Computed values

Calculations on the gas-phase reaction RhBr2 → RhBr + Br with PBE0-D3(BJ) (remark: not checked against measurements; spin-orbit coupling is treated only roughly) yield a reaction enthalpy for bond cleavage at 298 K of 258.5 kJ mol⁻¹ and a ΔrS(298 K, 1 bar) of 123 J/(mol K).